Formula  Case  Theory  Shortest Hf–N distance around Hf (×3) [Å]  Hf–N stretching force constant for the 3 nearest N neighbors [eV/Å²]  4th shortest Hf–N interatomic distance [Å]  Hf–N stretching force constant for the 4th nearest N atom [eV/Å²]
AlN  Hf_Al, net charge +1 e  r²SCAN  2.02  16.5  2.04  13.8